Simulation summary

r²SCAN+SOC gives Hf2GeN (P63/mmc) a density of states within about 0.2 eV of the Fermi level of 0.342 states/eV per atom. HSE06 predicts that ZnAl2GeN4 (I-42m) has a calculated smallest direct gap of 4.246 eV. r²SCAN+rVV10 predicts that B5N2P2As (I-4m2) (under an applied pressure of 2.5 GPa) has a volume of 9 Å³ per atom. HSE06 gives TiNiCoAl (F-43m) (under an applied pressure of 8 GPa) a volume of 12 Å³ per atom.